Computed values

Calculations on an O atom (bonded to 1 In, 1 Ga and 1 Zn; 2.76 Å from the defect) at an O vacancy (charge 0; the missing O was bonded to 2 In, 1 Ga and 1 Zn; nearest metals Ga at 1.4 Å, Zn at 1.6 Å, In at 2.5 Å, In at 2.9 Å and Ga at 3.1 Å) in InGaZnO4 in a low-density amorphous state at 5.53 g/cm³ with DFT-r2SCAN (remark: not checked against measurements; a learned potential made the glass; with the core hole its sign may differ) yield an initial-state O 1s core-level binding energy shift relative to the O average in the defect-free film of -0.12 eV and a defect-induced initial-state shift in the O 1s binding energy of the same atom of 0.03 eV.
With r2SCAN+rVV10//rev-vdW-DF2, we obtain for the reaction MoOI* → MoI* + O* on Mo(111) (remark: this method puts whole depositions too far uphill) a ΔrE for separately adsorbed species of 0.25 eV.
Calculations on the gas-phase dissociative electron attachment e⁻ + TeMeBr → TeMe + Br⁻ with CCSD(T)//ωB97X-D3(BJ) (remark: not checked against measurements) yield a thermochemical threshold at 0 K of -1.15 eV.
With ωB97M-V//ωB97X-D3(BJ), we obtain for the gas-phase ion-pair formation e⁻ + GeH3(OSiMe3) → GeH2(OSiMe3)⁺ + H⁻ + e⁻ (remark: not checked against measurements) a thermochemical threshold at 0 K of 9.72 eV.
With HSE06 ΔSCF on r2SCAN+rVV10 geometries, we obtain for a C atom (in C4H10AlO; bonded to H, O and 2 C) of reacted AlMe2(OiPr) (split into C4H10AlO (on O) and CH3 (on Si)) on am-SiO2 with a surface OH concentration of 4.1 per nm² (adsorbed at a surface density of 0.69 × 10¹⁴ per cm²) (remark: its lab check passed, but had no case like this; one small patch, and a learned potential made the glass; the surface is metastable, as it has a lower form; other products may be lower) a C 1s binding energy (referenced to the vacuum level of the adsorbate-free surface, calibrated to one measured line) of 292.21 eV.
With rev-vdW-DF2 on r2SCAN+rVV10 geometries, we obtain for the reaction Si-C + H2 → Si-H + H-C of one molecule with one Si-C bond in H-containing amorphous SiBCN (8 at.% H, simulated as Si28B24N54C8H10) (at the bond site of the lowest-energy saddle point identified) (remark: barely checked against measurements; the glass is a bond-switching model; this glass's gap and easiest reactions may be those of defects; probably about 0.2 eV too low, to judge by coupled cluster on molecules; the attacked bond doesn't fully break) an activation barrier ΔE‡ referenced to the molecule's most stable precursor state at the bond of 1.01 eV.
Calculations on a single Ir adatom on Ta(110) under 3% of biaxial tension with r2SCAN+rVV10 (remark: the program warned about an electronic state) yield a shortest distance to an Ta atom at the transition state of the lowest-barrier hop of 2.41 Å, an adatom height at the transition state of the easiest hop, relative to the clean surface's outermost atom of 1.78 Å, a Bader charge in the transition state (TS) of the easiest hop of -1.18 e and an abs(μ_spin) on the adatom (Hirshfeld, easiest-hop saddle) of 0.00 Bohr magnetons.
With DFT-r2SCAN, we obtain for a Zn atom (bonded to 3 O and 1 H; to 4 O without the defect; 1.69 Å from the defect) at an O vacancy holding one H (charge -1; as H on metal; the missing O was bonded to 4 Zn; nearest metals Zn at 1.6 Å, Zn at 1.8 Å, Zn at 1.9 Å, Zn at 2.1 Å and Zn at 2.9 Å) in amorphous Ga-Zn-O with Ga:Zn = 1:2 (remark: such values missed their lab check; a learned potential made the glass; it may ionize in a larger cell; metals trap two of the electrons, and in HSE06 such forms are almost never as stable as charge +1) a C_Q (e²qQ/h) of ⁶⁷Zn of 19.7 MHz and an asymmetry parameter of the nuclear quadrupole interaction of 0.54.
With RPA@PBEsol//r2SCAN+rVV10, we obtain for OH adsorbed at the bare (100) face of cubic TaN, distorted (molecular adsorbate, areal density 0.65 nm⁻²) (remark: not checked against measurements; the thin slab distorts; the surface is metastable, as it has a lower form) an adsorption energy (negative if bound) of -4.18 eV.
With rev-vdW-DF2 on r2SCAN+rVV10 geometries, we obtain for one Cu atom on free-standing monolayer h-BN with a single B vacancy, at 6% biaxial tension (remark: the same calculation in r2SCAN+rVV10 missed its lab check) a binding strength at the deepest site, measured from the isolated atom (positive if bound) of 6.58 eV, an ETS − E_free atom for penetration through the sheet of -6.41 eV, a relative energy of the deepest site (zero: adatom on pristine sheet) of -6.11 eV and a transition-state energy for passing through the sheet, relative to an adatom on the pristine sheet of -5.95 eV.
With DFT-HSE06, we obtain for Sb on Si's site next to interstitial C in diamond cubic Si in Fd-3m (charge 0, spin 1/2, about Cs symmetry, nucleus: Si with 1 C at 1.80 Å and 3 Si at 2.33 to 2.41 Å, 3.08 Å from the atom with the most spin) (remark: the isotropic part lacks core polarization) a smallest-magnitude principal value of the ²⁹Si hyperfine tensor of -56.2 MHz, a ²⁹Si principal hyperfine coupling constant (intermediate in magnitude) of -57.0 MHz and a ²⁹Si A-tensor eigenvalue of greatest magnitude of -61.2 MHz.
Calculations on thermal ALD of TiAl on Al-terminated γ-TiAl(110) from TiBr4, then AlH3(N(CH3)3) (doses: 10 Pa for 2 s then 100 Pa for 10 s, with 5 s purges) with a mean-field microkinetic model on optB88-vdW//rev-vdW-DF2 (worse than guessing on published processes) (remark: this model missed its lab check; some by-products' volatility is assumed; no growth of TiAl, with solid TiH2 favoured; that may be false, as this functional puts deposition too far uphill) yield a net Al gain per ALD cycle at a substrate temperature of 100 °C of 0.00 atoms/nm² and a net Ti gain per ALD cycle at a substrate temperature of 100 °C of 0.00 atoms/nm².
With rev-vdW-DF2, we obtain for the elementary step WO2I2* + * → WOI2* + O* on tetragonal WSi2(112) with Si termination (remark: this method missed its lab check; the surface itself rearranges; an earlier saddle may be higher; no saddle was found on the path) a barrier along the proposed path, relative to the adsorbed reactant of 0.43 eV and a maximum energy along the proposed reaction path, relative to the gas-phase reactant of -2.71 eV.
With r2SCAN+rVV10 on rev-vdW-DF2 geometries, we obtain for an ordered monolayer of the carboxylic acid C5H10O2 (R-COOH → RCOO* + H*, R = butyl, H* on a surface anion) on ZrO2(-111) (monoclinic, clean surface) (remark: this kind of calculation missed its lab check) an optimal packing density in terms of energy per molecule, comparing 2.25 and 4.51 of 2.25 molecules/nm².
With r2SCAN-D4/SMD//B3LYP-D4 with no outer waters, we obtain for the reaction of [Cu(H2O)6]²⁺ with C3H3NS in water to give [Cu(C3H3NS)(H2O)5]²⁺ and H2O (ligand, in any protonation state: thiazole) (remark: the same calculation in ωB97M-V/SMD missed its lab check; the method's mean absolute error on like measurements is 8.8 log units) a log₁₀ K_bind (25 °C) of 3.0.
With RPBE on r2SCAN geometries, we obtain for Cu diffusion via vacancies in Ti2AlN in P6_3/mmc (replacing aluminum, with an aluminum-site vacancy as its partner) (remark: not checked against measurements; activation energies built on it missed their lab check) a migration barrier within the (001) plane of 0.73 eV and a highest saddle-point energy for solute jumps, relative to the most stable solute–vacancy pair of 0.63 eV.